{"compound": "two-layer LiInI4O12", "method": "r2SCAN+rVV10", "remark": "this method failed a lab check: normal stiffness", "normal stiffness [GPa/nm]": 121.8}
{"compound": "LaGaO3/SrxPb1−xTiO3 (x = 0.5) heterojunction, (001) orientation, at the in-plane lattice constant of SrTiO3", "method": "a dielectric-dependent hybrid + spin-orbit coupling", "remark": "this method failed a lab check: barrier for electrons", "electron barrier from the first layer into the second [eV]": -2.066}
{"compound": "I4/mmm Y2BiO2(103) on P-3m1 CaCd2As2(0001)", "method": "r2SCAN+rVV10", "shortest distance across [Å]": 2.35, "interface dipole [eV]": -0.28}
{"compound": "Ti0.8Mg0.2O1.54N0.17/4H-SiC interface", "method": "dielectric-dependent PBE0", "remark": "a learned potential made the glass", "calculated insulator gap [eV]": 4.105}
{"compound": "Bi2TeO6(110)/BeO(10-10) interface", "method": "r2SCAN+rVV10", "work of separation [J/m²]": 1.55, "shortest distance across [Å]": 1.61, "interface dipole [eV]": -0.09}
{"compound": "RbAu(110)/rhombohedral MoS2(0001) heterostructure", "method": "r2SCAN+rVV10 with HSE06 band edges", "valence offset (film less substrate) [eV]": 1.47, "conduction offset (film less substrate) [eV]": 0.24}
{"compound": "I4/mmm Rb2CaH4(001) on Ia-3 Sc2O3(100)", "method": "r2SCAN+rVV10", "work of separation [J/m²]": 1.13, "shortest distance across [Å]": 2.02, "interface dipole [eV]": -0.32}
{"compound": "β-W(111)/SnS2(0001) interface", "method": "r2SCAN+rVV10 with HSE06 band edges", "remark": "this method failed a lab check: a barrier's change between two metals on one substrate", "electron barrier [eV]": 0.54, "hole barrier [eV]": 1.75}
{"compound": "In0.125Ga0.875As0.6875Sb0.3125/Al0.6875Ga0.3125As0.75Sb0.25 on InP(001)", "method": "HSE06 + spin-orbit coupling", "electron barrier from the first layer into the second [eV]": 0.556, "hole barrier from the first layer into the second [eV]": 0.349, "calculated first layer's gap [eV]": 0.592, "calculated second layer's gap [eV]": 1.497}
{"compound": "TiAl(101)/Mg2V2O7(010) interface", "method": "r2SCAN+rVV10", "shortest distance across [Å]": 1.86, "interface dipole [eV]": -0.60}
{"compound": "NbC on SiGe(110)", "method": "r2SCAN with HSE06 band edges", "remark": "this method failed its lab check", "electron barrier [eV]": 0.67, "hole barrier [eV]": 0.37}
{"compound": "PtSi(100)/Sb2S3(100) interface", "method": "r2SCAN+rVV10 with HSE06 band edges", "remark": "this method failed a lab check: a barrier's change between two metals on one substrate", "electron barrier [eV]": 0.99, "hole barrier [eV]": 0.80}
{"compound": "ZrB2(10-11)/ZrOS(110) interface", "method": "r2SCAN+rVV10", "remark": "this method failed a lab check: work of separation", "work of separation [J/m²]": 1.70}
{"compound": "amorphous Al0.5Ba0.5O0.76N0.33 on GaN", "method": "r2SCAN with hybrid band edges", "remark": "a learned potential made the glass; this method failed a lab check: barrier for electrons", "electron barrier [eV]": 1.021}
{"compound": "P-1 Ca2V2O7(101) on Pna21 ZnSiN2(010)", "method": "r2SCAN+rVV10 with HSE06 band edges", "valence offset (film less substrate) [eV]": -0.68, "conduction offset (film less substrate) [eV]": -1.05}
{"compound": "P-3m1 BaMg2P2(0001) on R-3m YOF(0001)", "method": "r2SCAN+rVV10", "work of separation [J/m²]": 0.46, "shortest distance across [Å]": 2.10, "interface dipole [eV]": 1.07}
{"compound": "La0.8Si0.2O1.6/4H-SiC interface", "method": "r²SCAN", "remark": "a learned potential made the glass", "insulator density [g/cm³]": 5.597, "insulator's optical permittivity": 3.793}
{"compound": "Sc2Si2O7(110) with a Pt(111) overlayer", "method": "r2SCAN+rVV10 with HSE06 band edges", "electron barrier [eV]": 2.82}
{"compound": "Sr0.8Al0.2O0.67N0.29/GaAs interface", "method": "dielectric-dependent PBE0", "remark": "a learned potential made the glass; this method failed its lab check", "calculated insulator gap [eV]": 2.841}
{"compound": "interfacial Al_Si in the C49-TiSi2(021)/Si(110) contact", "system": "incorporated dose: 1.19x10^14 at/cm2", "method": "r²SCAN", "remark": "an idealized interface; this method failed its lab check", "electron barrier [eV]": 0.52, "hole barrier [eV]": 0.26}
{"compound": "ScNi2 on O-terminated diamond(110)", "method": "r2SCAN with HSE06 band edges", "remark": "this method failed its lab check", "electron barrier [eV]": 3.27, "hole barrier [eV]": 2.03}
{"compound": "AuIn2(111)/1L-Bi2Se3 junction", "method": "r2SCAN+rVV10 with HSE06 band edges", "remark": "this method failed a lab check: a barrier's change between two contacts, against spectra", "hole barrier [eV]": 1.779}
{"compound": "interface between crystalline Hf3YC4 and ZrO2, interfacial oxygen 7 nm⁻²", "method": "r²SCAN", "remark": "a learned potential made the glass; this method failed its lab check", "effective work function [eV]": 3.994}
{"compound": "interface between crystalline V3Ti and ZrO2", "method": "r²SCAN", "remark": "a learned potential made the glass; this method failed its lab check", "effective work function [eV]": 3.868}
{"compound": "ErSi on AlGaSb2(110)", "method": "r²SCAN", "interface energy [J/m²]": 0.29}
{"compound": "Fm-3m Ni(110) on Pm-3m LaPd3(110)", "method": "r2SCAN+rVV10", "work of separation [J/m²]": 3.43, "shortest distance across [Å]": 2.43, "contact potential [eV]": 0.08}
{"compound": "ZrSi2/Si(001) Schottky contact, with interfacial Li", "method": "r2SCAN with HSE06 band edges", "remark": "this method failed its lab check", "electron barrier [eV]": 0.10, "hole barrier [eV]": 1.02}
{"compound": "P-3m1 BaMg2P2(0001) on I-42d CuPN2(100)", "method": "r2SCAN+rVV10", "work of separation [J/m²]": 2.71, "shortest distance across [Å]": 2.04, "interface dipole [eV]": -1.77}
{"compound": "TaN(110)/1L-SnSe junction", "method": "r2SCAN+rVV10 with HSE06 band edges", "remark": "the sheet didn't stay whole; this method failed a lab check: a barrier's change between two contacts, against spectra", "electron barrier [eV]": 0.724, "hole barrier [eV]": 0.821}
{"compound": "Sb(0001)/AlSb(110) interface", "method": "r2SCAN+rVV10", "remark": "this method failed a lab check: work of separation", "work of separation [J/m²]": 0.28}
{"compound": "WNi4 on AlN(0001)", "method": "r2SCAN with HSE06 band edges", "remark": "this method failed its lab check", "electron barrier [eV]": 2.79, "hole barrier [eV]": 2.82}
{"compound": "HfO2/Ge(001) interface", "experiment": "the interface of Ge with HfO2: valence band offset = 3 eV (Ge's edge is the higher, film, oxide grown by MOCVD, internal photoemission)", "method": "r2SCAN with hybrid band edges", "remark": "a learned potential made the glass; this method failed its lab check", "hole barrier [eV]": 3.22, "photoemission threshold [eV]": 2.80}